DFT results

At the PBE0-D3(BJ)//ωB97X-D3(BJ) level, the formation of the SiBr⁺/F⁻ ion pair in electron collisions with free SiFBr molecules (remark: not checked against measurements) shows a thermodynamic threshold (T = 0 K) of 10.23 eV.
According to ωB97M-V//ωB97X-D3(BJ), the gas-phase dissociative ionization e⁻ + HNsBu2 → CH3CH2CH(CH3)NH⁺ (rearranged) + CH3CHCH2CH3 + 2 e⁻ (parent molecule: di-sec-butylamine) has a thermodynamic threshold (T = 0 K) of 8.10 eV.
At the ωB97M-V//ωB97X-D3(BJ) level, the gas-phase electron-impact dissociative ionization e + MoClBr → MoBr⁺ + Cl + 2e (remark: not checked against measurements) shows a thermodynamic threshold (T = 0 K) of 11.85 eV.
According to ωB97M-V//ωB97X-D3(BJ), the gas-phase dissociative ionization e⁻ + Hf(MeCp)2 → Hf(MeCp)⁺ + MeCp + 2 e⁻ (remark: not checked against measurements; a ground state's spin is unsure; spin-contaminated) has a thermodynamic threshold (T = 0 K) of 10.32 eV.
According to PBE0-D3(BJ)//ωB97X-D3(BJ), the gas-phase dissociative electron attachment e⁻ + PdCp(OH) → Pd(OH) + Cp⁻ (remark: not checked against measurements; a ground state's spin is unsure) has a thermodynamic threshold (T = 0 K) of 0.53 eV.
According to CCSD(T)//ωB97X-D3(BJ), non-resonant production of the fragment ion pair W⁻ + NH3⁺ by electron impact on gaseous W(NH3) (remark: not checked against measurements) has a thermodynamic threshold (T = 0 K) of 10.09 eV.
At the PBE0-D3(BJ)//ωB97X-D3(BJ) level, the gas-phase ion-pair formation e⁻ + Rh(SiH3)(CO) → Rh(CO)⁺ + SiH3⁻ + e⁻ (remark: not checked against measurements) shows a thermodynamic threshold (T = 0 K) of 9.29 eV.
According to ωB97M-V//ωB97X-D3(BJ), the gas-phase dissociative ionization e⁻ + Ga(acac) → Ga⁺ + acac + 2 e⁻ (acac: acetylacetonato) (remark: not checked against measurements) has a thermodynamic threshold (T = 0 K) of 10.20 eV.
According to ωB97M-V//ωB97X-D3(BJ), dissociative electron attachment to gas-phase WH2Cl yielding H⁻ and WHCl (remark: not checked against measurements) has a thermodynamic threshold (T = 0 K) of 2.22 eV.
At the ωB97M-V//ωB97X-D3(BJ) level, the gas-phase dissociative ionization e⁻ + BCl2(OtBu) → BCl(OtBu)⁺ + Cl + 2 e⁻ (remark: not checked against measurements) shows a thermodynamic threshold (T = 0 K) of 11.09 eV.
According to PBE0-D3(BJ)//ωB97X-D3(BJ), the process C2F5COF(g) + e⁻ → CF2CF2CFO(g) + F⁺(g) + 2e⁻ (parent molecule: pentafluoropropionyl fluoride) has a thermodynamic threshold (T = 0 K) of 22.55 eV.
According to ωB97M-V//ωB97X-D3(BJ), the formation of the Se(CF3)⁺/Cl⁻ ion pair in electron collisions with free Se(CF3)Cl molecules (remark: not checked against measurements) has a thermodynamic threshold (T = 0 K) of 8.96 eV.
At the CCSD(T)//ωB97X-D3(BJ) level, OH⁻ formation from gaseous GeCl(OH)3 by electron-induced ion-pair dissociation, leaving GeCl(OH)2⁺ (remark: not checked against measurements) shows a thermodynamic threshold (T = 0 K) of 10.62 eV.
At the PBE0-D3(BJ)//ωB97X-D3(BJ) level, the Sc⁺ + NH2 + 2e⁻ product channel in the electron ionization of gas-phase Sc(NH2) (remark: not checked against measurements) shows a thermodynamic threshold (T = 0 K) of 9.97 eV.
According to ωB97M-V//ωB97X-D3(BJ), the gas-phase dissociative electron attachment e⁻ + SeS2 → SeS + S⁻ (remark: not checked against measurements; spin-contaminated) has a thermodynamic threshold (T = 0 K) of 0.16 eV.
At the PBE0-D3(BJ)//ωB97X-D3(BJ) level, the Te(NH2)⁻ + Cl dissociation channel of electron attachment to an isolated TeCl(NH2) molecule (remark: not checked against measurements) shows a thermodynamic threshold (T = 0 K) of 1.28 eV.
At the PBE0-D3(BJ)//ωB97X-D3(BJ) level, the gas-phase dissociative electron attachment e⁻ + GaH2(OH) → GaH(OH) + H⁻ (remark: not checked against measurements) shows a thermodynamic threshold (T = 0 K) of 2.62 eV.
According to ωB97M-V//ωB97X-D3(BJ), the Ir⁺ + OH + 2e⁻ product channel in the electron ionization of gas-phase Ir(OH) (remark: not checked against measurements; a ground state's spin is unsure) has a thermodynamic threshold (T = 0 K) of 12.22 eV.
At the CCSD(T)//ωB97X-D3(BJ) level, the gas-phase dissociative ionization e⁻ + BMe(OH)2 → B(OH)2 + CH3⁺ + 2 e⁻ (remark: not checked against measurements) shows a thermodynamic threshold (T = 0 K) of 14.28 eV.
According to ωB97M-V//ωB97X-D3(BJ), the gas-phase dissociative electron attachment e⁻ + SnCl3(dmae) → SnCl3 + dmae⁻ (dmae: 2-dimethylaminoethoxo) (remark: not checked against measurements) has a thermodynamic threshold (T = 0 K) of 1.99 eV.
At the ωB97M-V//ωB97X-D3(BJ) level, the ionizing collision of an electron with a free OsCl molecule yielding Os + Cl⁺ + 2e (remark: not checked against measurements; includes a large, rough spin-orbit shift) shows a thermodynamic threshold (T = 0 K) of 16.51 eV.
According to r²SCAN-D4//ωB97X-D3(BJ), dissociative electron capture by Ni(NH2) in the gas phase to form Ni⁻ and NH2 (remark: not checked against measurements; the double hybrid and the other functionals disagree) has a thermodynamic threshold (T = 0 K) of 1.82 eV.
According to B2GP-PLYP-D3(BJ)//ωB97X-D3(BJ), the gas-phase electron-impact dissociative ionization YCl3(PH3) + e⁻ → PH3⁺ + YCl3 + 2e⁻ (remark: not checked against measurements) has a thermodynamic threshold (T = 0 K) of 10.65 eV.
At the ωB97M-V//ωB97X-D3(BJ) level, the gas-phase dissociative ionization e⁻ + ZnEt2(py) → ZnEt2 + pyridine⁺ + 2 e⁻ (py: pyridine) (remark: not checked against measurements) shows a thermodynamic threshold (T = 0 K) of 9.54 eV.